DFT results

* Ag2BaO4 (I41/amd): DFT-r2SCAN formation enthalpy -0.99 eV atom⁻¹
* TaON (Pnma): DFT-r2SCAN formation enthalpy -1.92 eV atom⁻¹
* 2H-SnS2 (P-3m1): HSE06+D3 formation enthalpy -0.52 eV atom⁻¹; vs measured: formation enthalpy -153.6 kJ/mol (hexagonal, 298.15 K)
* Sr2PdAu (P21/m): DFT-r2SCAN formation enthalpy -0.74 eV atom⁻¹
* MoN2 (P63/mmc): DFT-r2SCAN formation enthalpy -0.41 eV atom⁻¹
* GdRh2B2C (I4/mmm): DFT-r2SCAN formation enthalpy -0.66 eV atom⁻¹
* Ba3Sc2O5Se (P4/mmm): DFT-r2SCAN formation enthalpy -3.26 eV atom⁻¹
* Nb3Ru2CuSn3 (Cc): DFT-r2SCAN formation enthalpy -0.23 eV atom⁻¹
* 3R-Nb2CS2: r2SCAN+rVV10 formation enthalpy -1.05 eV atom⁻¹
* Sc2CCl2 (R-3m): optB86b-vdW formation enthalpy -1.76 eV atom⁻¹
* AgV2SbO8 (C2/m): DFT (LDA) formation enthalpy -1.99 eV atom⁻¹
* Sm2MgCF4 (R-3m): DFT-r2SCAN formation enthalpy -3.00 eV atom⁻¹
* RaBa3O4 (Pm-3m): DFT-r2SCAN formation enthalpy -2.69 eV atom⁻¹
* ThTe (Fm-3m): r2SCAN+rVV10 formation enthalpy -1.18 eV atom⁻¹
* ThV2Si2 (I4/mmm): DFT-r2SCAN formation enthalpy -0.64 eV atom⁻¹
* BiTiO3Br (C2/m): optB86b-vdW formation enthalpy -2.19 eV atom⁻¹
* Hg2AsCl2 (P21/c): DFT-r2SCAN formation enthalpy -0.57 eV atom⁻¹
* Nd2NiPbSb (Pmm2): DFT-PBE formation enthalpy -0.70 eV atom⁻¹
* ThZrCu4Sn2 (P-6m2): DFT-PBE formation enthalpy -0.33 eV atom⁻¹
* Ba2CaH6 (P-3): DFT-r2SCAN formation enthalpy -0.62 eV atom⁻¹
* Hf2PdPt5 (P-62m): DFT-r2SCAN formation enthalpy -1.09 eV atom⁻¹
* Pt3Cd2Ge (R-3m): DFT-r2SCAN formation enthalpy -0.43 eV atom⁻¹
* Pt2Ga2Sn (P63/mmc): DFT-r2SCAN formation enthalpy -0.64 eV atom⁻¹
* Th4CuAl7 (Fmm2): DFT-r2SCAN formation enthalpy -0.46 eV atom⁻¹